Computed values

Compound	Symmetry	Case	Method	Result
hafnium tin boride (Hf₃Sn₂B₃)	Imma, No. 74	-	r2SCAN	ΔE_f -0.58 eV atom⁻¹
ordered ZnGa₂Se₂.₅S₁.₅	P2₁, No. 4	-	r2SCAN+rVV10	crystallographic density D_x 4.77 g/cc; energy relative to competing phases 15 meV atom⁻¹; cohesive energy per atom 3.53 eV atom⁻¹
La2LuMgSi2O9F	P1	-	r2SCAN+U, at the excited state's structure	depth of the Ce³⁺ 5d level below the conduction band minimum 0.86 eV
cesium samarium magnesium selenide (CsSmMgSe₃)	Cmcm, No. 63	-	r2SCAN	ΔE_f -1.84 eV atom⁻¹
B33 PtHf	-	(131) surface plane	r2SCAN	work function Φ 3.81 eV
La2PbBi	R-3m	-	r2SCAN+rVV10	V/N 36.1 Å³ per atom
Cs2AcF5	Pnma	-	r2SCAN	V/N 22.7 Å³ per atom
titanium vanadium oxide (TiV₁₉O₂₀)	P1̄, No. 2	-	r2SCAN+U	ΔE_f -2.13 eV atom⁻¹